DFT results

crystal, space group, case, functional, remark, result
amorphous HfO₂ surface with an OH density of 6.7 nm⁻², -, "inhibitor layer of iodoethane (bound by EtI → C2H5* + I*), A = 1.19 nm² per cell", r2SCAN+rVV10, this method missed its lab check on layers' densities and losses; one patch of a glass that a learned potential made, number of molecules per unit area at saturation (until sites run out or further molecules gain over 0.5 eV less than the first) 1.7 molecules per nm²
Lu-doped wurtzite AlN with Lu on 8.33% of cation sites, -, "(0001)-oriented film at -3% biaxial strain, single Al₄₄Lu₄N₄₈ special quasirandom structure", r²SCAN, the same calculation in r2SCAN+rVV10 missed its lab check, "ε_xx^∞ (x ⊥ c) 4.36; electronic contribution-only relative permittivity ε_∞,33, 3 ∥ c 4.60"
single H atom adsorbed on free-standing pentagonal PdS₂ monolayer, -, -, HSE06, not checked against measurements, binding energy of the free neutral atom to the sheet (positive if bound) 1.21 eV
pristine α-Al₂O₃(0001), -, "surface Al atom (bonded to 3 O, and to Cl of the adsorbate; 0.3 Å above the adsorbate-free surface's top heavy atom; one of 3 alike) beside intact adsorbed TaCl5, surface coverage 0.73 nm⁻²", HSE06 ΔSCF on r2SCAN+rVV10 geometries, "its lab check passed, but had no case like this; its calibration, in a metal, may not carry over", "Al 2p3/2 BE (vs. E_vac of the adsorbate-free surface, one-point calibration to experiment) 78.87 eV"
a free-standing (001) film of 8 cation layers cut from tetragonal (P42/nmc) Hf0.5Zr0.5O2, -, "indexed on a 3.6 × 3.6 × 5.2 Å cell, Hf and Zr in alternate planes, with 2 × (O replaced by 2 F) on each face per 26 Å² cell", PBEsol on r2SCAN+rVV10 geometries, "not checked against measurements; the film left that phase as it relaxed, and what it became depends on the search", "slab excess energy over the bulk crystal and isolated HF and H₂O at 0 K, divided by the combined area of both faces -1.174 J/m²; E_form referenced to monoclinic P21/c bulk and free molecular HF and H₂O at 0 K -128.1 meV per cation; reaction energy ΔE_r of the pristine film with HF, releasing H₂O, per O replaced by 2 F (negative if favourable) -2.057 eV; absolute vacuum-level difference between the two surfaces 0.00 eV"
GaAl7N8, Cm, "interstitial H, an ordered alloy", HSE06, -, distance between H and its nearest neighbor N in the +1 charge state 1.01 angstrom; distance between H and its nearest neighbor Al in the -1 charge state 1.75 angstrom
"NH3 adsorbed on zinc-blende ZnS(110), with one H2S for each top Zn, a third of them split into SH and H", -, "adsorbed as the whole molecule, 0.82 per square nanometre", HSE06-D3//r2SCAN+rVV10, "not checked against measurements; the surface is metastable, as it has a lower form; at best metastable, as a reacted form is lower in r2SCAN+rVV10", binding energy to the surface (negative if bound) -0.48 eV
monoclinic (P21/c) Hf0.5Zr0.5O2 with Ga on 12.5% of the cation sites and Nb on 12.5% of the cation sites, -, "stress-free, one quasi-random Hf12Zr12Ga4Nb4O64 cell", PBEsol, -, "⟨ε^S⟩, static relative permittivity 21.5; lowest principal static dielectric constant at constant strain 17.9; intermediate principal component of the static permittivity tensor (clamped) 22.3; largest principal static dielectric constant at fixed strain 24.3"